Calculated properties

gaseous BF3, name: boron trifluoride | binary-encounter-Bethe (BEB) theory on Hartree-Fock orbitals with an ωB97M-V threshold (remark: not checked against measurements; its ionization threshold is unsure) | electron-impact ionization rate coefficient (Maxwellian electrons, kT = 2 eV): 3.1e-18 m³/s | electron-impact ionization rate coefficient (Maxwellian electrons, kT = 3 eV): 7.6e-17 m³/s | electron-impact ionization rate coefficient (Maxwellian electrons, kT = 5 eV): 1.2e-15 m³/s | electron-impact ionization rate coefficient (Maxwellian electrons, kT = 10 eV): 1.3e-14 m³/s
substitutional N at the O site in a-InGaZnO with In:Ga:Zn = 2:1:3 | hybrid DFT (HSE06) (remark: a learned potential made the glass; not checked against measurements, and a related check on crystals missed; a single hole may be bound too weakly) | standard deviation over sites of the effective correlation energy U: 0.32 eV
low-density a-InGaZnO₄ (ρ = 5.53 g/cm³), In atom (bonded to 5 O; 3.66 Å from the defect) at interstitial H (charge -1; as a hydroxyl; nearest metals In at 2.6 Å, Ga at 2.6 Å, Ga at 3.1 Å, In at 3.3 Å and Ga at 3.4 Å) | DFT (r2SCAN) (remark: such values missed their lab check, which had only other elements; a learned potential made the glass; metals trap two of the electrons, and in HSE06 such forms are almost never as stable as charge +1) | quadrupole coupling C_Q of ¹¹⁵In: -202 MHz | field-gradient asymmetry η: 0.57
uncoated Cu₂O(111) substrate, ordered monolayer of the thiol C4H10S (R-SH → RS* + H*, R = butyl, H* on a surface anion), 3.23 molecules per nm², 1 per cell | rev-vdW-DF2 (remark: a non-stoichiometric surface may be more stable; includes a rearrangement of the surface) | number of gauche bonds in the tails: 0 per cell | mean number of bonds to the surface: 2 per molecule | mean bond length from the molecule's S to the surface's Cu: 2.19 Å
Zr(NMe2)4 adsorbed on Si(100)-(2×1), with one OH and one H on each dimer, and every OH on the same side of the row, coverage 0.85 per nm², reacted: ZrC8H25N4 (with H from the surface, on O) | ωB97M-V//r2SCAN+rVV10 (remark: not checked against measurements; other products may be lower) | reactive adsorption energy from the gas (negative if exothermic): -2.87 eV
clean Pt(111) surface versus an a-SiO₂ surface with 4.1 OH groups per nm², initial uptake of HfCl4 after the inhibitor 3-hexyne (100 Pa; a layer with a one-molecule gap in each cell wherever it stays), precursor at 10 Pa | transition-state theory on rev-vdW-DF2//r2SCAN+rVV10 (no better than guessing on published processes) (remark: this method missed its lab check on sticking probabilities; first steps on ideal surfaces, not a film's selectivity; one patch of a glass that a learned potential made; the limits are for a further step that takes 1 s or no time; the slab has a lower form; this approach missed its lab check on selectivity; uptake on Pt(111) may be too low) | lower limit of log10 of the uptake rate on Pt(111) over that on SiO2 (150 °C): -8.7 | lower limit of log10 of the uptake rate on Pt(111) over that on SiO2 (250 °C): -9.8 | lower limit of log10 of the uptake rate on Pt(111) over that on SiO2 (350 °C): -10.2 | upper limit of log10 of the uptake rate on Pt(111) over that on SiO2 (150 °C): 0.1 | upper limit of log10 of the uptake rate on Pt(111) over that on SiO2 (250 °C): 0.4 | upper limit of log10 of the uptake rate on Pt(111) over that on SiO2 (350 °C): 0.8
barium-doped HfO₂ in the polar Pca2_1 phase, Ba on 3.12% of cation sites with compensating V_O on 1.56% of O sites, (001) film at 0% biaxial strain, one quasi-random Hf31BaO63 cell, uniform polarization reversal with the polar and spacer layers swapping roles | DFT (r2SCAN) (remark: the same calculation in r2SCAN+rVV10 missed its lab check; real films switch at far lower fields) | intrinsic coercive field from the path's steepest slope (forward): 16.7 MV/cm | intrinsic coercive field from the path's steepest slope (backward): 10.6 MV/cm
monoclinic (P21/c) ZrO2 with Si on 6.25% of the cation sites, clamped to the polar phase's (001) plane at -2% biaxial strain, in its own lowest orientation, one quasi-random Zr30Si2O64 cell | r2SCAN+rVV10 (remark: the monoclinic phase is strongly distorted) | mean Born effective charge of Si: 3.90 e | mean Born effective charge of Zr: 5.30 e | mean Born effective charge of O: -2.61 e
RhOCp adsorbed on Rh(211) | rev-vdW-DF2 (remark: this method missed its lab check; a bond is so stretched that an adsorbate may be little more than its pieces) | formation energy (against Rh(s), CH4(g), H2O(g) and H2(g)): 3.87 eV
gas-phase ligand exchange between Rh(CH₂CHCH₂)₃ and AlI₃ to form Rh(CH₂CHCH₂)₂I and Al(CH₂CHCH₂)I₂ | transition-state theory with Eckart tunneling on ωB97M-V//ωB97X-D3(BJ) (remark: not checked against measurements; overstated, as the saddle lies below the reactants) | log10 of the rate constant in cm³ molecule⁻¹ s⁻¹ (100 °C, high-pressure limit): -13.4 | log10 of the rate constant in cm³ molecule⁻¹ s⁻¹ (200 °C, high-pressure limit): -12.4 | log10 of the rate constant in cm³ molecule⁻¹ s⁻¹ (300 °C, high-pressure limit): -12.7 | log10 of the rate constant in cm³ molecule⁻¹ s⁻¹ (400 °C, high-pressure limit): -13.3
zinc-blende BP [F-43m], Sn on P's site, charge -1, no free-carrier scattering, 1e20 defects/cm³ | HSE06 (partly with r2SCAN force constants) + T-matrix and Boltzmann transport (remark: the same calculation in r2SCAN missed its lab check on dopants that give free carriers) | lattice thermal conductivity at 300 K (with only the defect's mass change): 163 W/(m K) | lattice thermal conductivity at 300 K (with only the defect's force-constant change): 394 W/(m K)
reaction Ni(CH2CHCH2)Cp(g) + 23 Al(CH3)2Cl(g) → NiAl3(s) + 17/2 AlCp(g) + 23/2 Al(CH3)Cl2(g) + 71/2 H2(g) | optB88-vdW//rev-vdW-DF2 (remark: this method missed its lab check, putting depositions too far uphill) | electronic reaction energy: 25.65 eV | reaction free energy with each gas at 1 bar (200 °C): 6.75 eV | reaction free energy with each gas at 1 bar (300 °C): 4.00 eV | reaction free energy with each gas at 1 bar (400 °C): 1.17 eV
aqueous-phase hydrolysis by H2O of the Si–N bond of the SiO_xN_y model cluster Si(OSiH₃)(NH₂)₂-NHSiH₃, 3 further explicit waters, in pure water, associative path | PBE0-D3(BJ)/SMD//B3LYP-D4 (remark: this method missed its lab check) | Gibbs energy of the product complex relative to the separated reactants (25 °C): -33.9 kJ/mol
Se adatom on freestanding monolayer 1T-PtSe₂ | rev-vdW-DF2 (remark: depends on the cell's size; such values missed their lab check) | transition level above valence band (+1/0): -0.55 eV | transition level below conduction band (+1/0): 1.86 eV | transition level relative to the vacuum level (+1/0): -6.42 eV | transition level above valence band (0/-1): 1.78 eV | transition level below conduction band (0/-1): -0.48 eV | transition level relative to the vacuum level (0/-1): -4.08 eV
α-Al₂O₃ (0001) (hydroxylated, bridging OH: 15.3 nm⁻²), O atom (bonded to C and Al; accepting 2 H bonds from O) of intact adsorbed AlMe2(OiPr), coverage 0.73 per nm² | r2SCAN ΔSCF on r2SCAN+rVV10 geometries (remark: its lab check passed, but had no case like this) | core-level O 1s binding energy (from the vacuum level of the adsorbate-free surface, calibrated to one measured line): 535.26 eV | core-level O 1s binding-energy shift (relative to the substrate's own line): 1.02 eV | initial-state part of the O 1s shift (relative to the substrate's own line): 0.69 eV | final-state (screening) part of the O 1s shift (relative to the substrate's own line): 0.33 eV
gas-phase ligand exchange between SnCl₄ and Zn(C₂H₅)₂ to form Sn(C₂H₅)Cl₃ and Zn(C₂H₅)Cl | transition-state theory with Eckart tunneling on PW6B95-D3(BJ)//ωB97X-D3(BJ) (remark: not checked against measurements) | log10 of the rate constant in cm³ molecule⁻¹ s⁻¹ (100 °C, high-pressure limit): -16.0 | log10 of the rate constant in cm³ molecule⁻¹ s⁻¹ (200 °C, high-pressure limit): -15.9 | log10 of the rate constant in cm³ molecule⁻¹ s⁻¹ (300 °C, high-pressure limit): -15.8 | log10 of the rate constant in cm³ molecule⁻¹ s⁻¹ (400 °C, high-pressure limit): -15.7
Hf-doped BaTiO₃ perovskite (3 Hf replacing Ti per 8 f.u.), one quasi-random cell, stress-free, space group Cm | r2SCAN+rVV10 (remark: not checked against measurements) | mean bond length of Ba: 2.876 Å | shortest bond of Ba: 2.785 Å | effective coordination number of Ba: 11.9 | largest displacement of Ba from its ideal site: 0.11 Å | mean bond length of Hf: 2.073 Å | shortest bond of Hf: 2.032 Å
the gas-phase reaction Al(CH3CH(CH2)CH3)2I → Al(CH3CH(CH2)CH3)(CH3CHCH2)I + CH3 | a collision-limit estimate on ωB97M-V//PBE0-D3(BJ) with Lindemann falloff (remark: not checked against measurements) | log10 of an upper bound on the rate constant in s⁻¹ (300 °C, in 100 Pa of N2): -10.3
interstitial O in amorphous Ga2O3, at a site where it rests at charge 0 as a peroxide ion, with O bonded to Ga at 1.92 Å, Ga at 2.08 Å, and O bonded to Ga at 1.89 Å, Ga at 2.10 Å | DD-PBE0 (remark: a learned potential made the glass; not checked against measurements, and a related check on crystals missed; one site in one model; includes a lasting rearrangement of the glass) | transition level below conduction band (0/-2): 2.21 eV | transition level above valence band (0/-2): 2.77 eV
rock-salt Al₀.₆₇Sc₀.₃₃N doped with 12.5 at.% Lu (cation basis), stress-free, one quasi-random Al26Sc16Lu6N48 cell | r2SCAN+rVV10 | mean Bader charge of Al: 2.51 e | mean Bader charge of Sc: 1.89 e | mean Bader charge of Lu: 1.93 e | mean Bader charge of N: -2.23 e
gaseous TiI4, name: titanium tetraiodide | PBE0-D3(BJ)//ωB97X-D3(BJ) (remark: not checked against measurements) | adiabatic ionization energy: 9.05 eV | adiabatic electron affinity: 3.15 eV
the reaction Ru(PhEt)* + O* → Ru* + cyclo[C(CH2CH3)CH(O)CHCHCHCH]* on Ru(10-15), PhEt: ethylbenzene | harmonic transition-state theory on r2SCAN+rVV10//rev-vdW-DF2 (remark: the same calculation in rev-vdW-DF2 missed its lab check on barriers; the barrier may be too low, as DFT didn't follow the whole path; a much lower path may exist; only an estimate, as no saddle converged) | log10 of the forward rate constant in s⁻¹ (200 °C, per site at unit coverages): -22.5 | log10 of the forward rate constant in s⁻¹ (300 °C, per site at unit coverages): -16.1 | log10 of the forward rate constant in s⁻¹ (400 °C, per site at unit coverages): -11.6 | log10 of the backward rate constant in s⁻¹ (300 °C, per site at unit coverages): 0.7
clean (110) surface of molybdenum, reaction MoCp2H2 → C10H11Mo* + H* (by C-H scission; MoCp2H2 = bis(cyclopentadienyl)dihydridomolybdenum) at a full inhibitor layer of acetylacetone (enol) (bound by Hacac → C5H7O2* + ½ H2; 3.3 per nm²), 1.54 nm² cell, gas at 10 Pa | transition-state theory on optB88-vdW//r2SCAN+rVV10 (remark: not checked against measurements; a higher saddle may lie on the way; with estimated vibrations) | Arrhenius activation energy of the reaction from the adsorbed state (250 °C): 3.58 eV | log10 of the rate constant of the reaction from the adsorbed state in s⁻¹ (250 °C): -22.6 | log10 of the reaction probability per collision (250 °C): -33.7
4H-carborundum, complex formed by a fluorine atom occupying a carbon lattice site and a phosphorus atom occupying a silicon lattice site (F_C–P_Si), 4H polytype, charge +1, spin 1/2, on the hexagonal site of Si and the quasi-cubic site of C, about C1 symmetry, nucleus: C with 1 P at 1.87 Å and 3 Si at 1.88 to 1.91 Å, 4.88 Å from the atom with the most spin | r2SCAN on HSE06 geometries (remark: in a test radical the isotropic part was over 25% off the all-electron value) | isotropic ¹³C hyperfine coupling a: 35.7 MHz | axial ¹³C hyperfine coupling b (A∥ = a + 2b): 2.55 MHz